Within PBEsol, trigonal Cd3 Mg1 Se6 Zn2 in P3m1 is found to have a bulk modulus K of 54 GPa. Within PET-OMat-S (machine-learned potential), Sc2CrNi9 in P4/mmm is found to have a bulk modulus K of 157 GPa. triclinic C16 Cl8 N2 in P1̄ was studied in PET-OMat-S+D3(BJ) (machine-learned potential), where its bulk modulus K equals 12 GPa. Within GAM, L21 TiCo₂Ga is found to have a bulk modulus K of 167 GPa.